First-principles data

[transition-state theory on rev-vdW-DF2//r2SCAN+rVV10] amorphous HfO2 with 6.7 OH per nm², tetrakis(dimethylamido)hafnium adsorbed on a full inhibitor layer of hexanethiol (bound by HexSH + OH* → C6H13S* + H2O; 4.2 per nm²), 1.19 nm² cell (remark: not checked against measurements; one patch of a glass that a learned potential made; with estimated vibrations): log10 of the first-order rate constant for molecular desorption in s⁻¹ at 150 °C = 12.9
[LAK ΔSCF on r2SCAN geometries] In-Ga-Zn oxide (amorphous, 1:2:1 metal atomic ratio), O atom (of a hydroxyl; neighbours Zn at 1.99 Å (which has 4 O), Zn at 2.02 Å (4 O), Zn at 2.14 Å (4 O); H at 0.966 Å; 0.97 Å from the defect) at interstitial H (charge -1; as a hydroxyl; nearest metals Zn at 2.5 Å, Zn at 2.5 Å, Zn at 2.5 Å, Ga at 3.2 Å and Ga at 3.2 Å) (remark: a learned potential made the glass; metals trap two of the electrons, and in HSE06 such forms are almost never as stable as charge +1; includes a lasting rearrangement of the glass; without the cell's charged background, about 0.2 eV higher per unit of positive charge): O 1s core-level binding energy shift relative to the O average in the defect-free film = 1.72 eV
[detailed balance with unit sticking on rev-vdW-DF2] Al(N(CH3)2)Cl2 adsorbed on Al-terminated Al3Ti(110) (remark: this method missed its lab check on binding energies): base-10 logarithm of the desorption rate constant in s⁻¹ at 200 °C = -7.4, base-10 logarithm of the desorption rate constant in s⁻¹ at 300 °C = -3.0, base-10 logarithm of the desorption rate constant in s⁻¹ at 400 °C = 0.1
[LAK on r2SCAN geometries] a-InGaZnO4 (cooling rate 270 K/ps), In atom (bonded to 6 O at 2.13 to 2.34 Å), defect-free, quenched sample 1 (remark: such values missed their lab check, which had only other elements; a learned potential made the glass; the sign means little, as η is near 1): quadrupole coupling constant C_Q of ¹¹⁵In = -72 MHz